Calculated properties

[HSE06] zincblende gallium arsenide in F-43m, no. 216, As_i, charge 0, spin 1/2, about Cs symmetry, nucleus: As with 4 Ga at 2.43 to 2.48 Å, 4.63 Å from the atom with the most spin, mean of 2 alike (remark: the isotropic part lacks core polarization; in a test radical the isotropic part was over 25% off the all-electron value): smallest-magnitude principal value of the ⁷⁵As hyperfine tensor = 101 MHz, ⁷⁵As hyperfine principal component A2 (ordered by magnitude) = 102 MHz, arsenic-75 hyperfine tensor eigenvalue with the largest absolute value = 137 MHz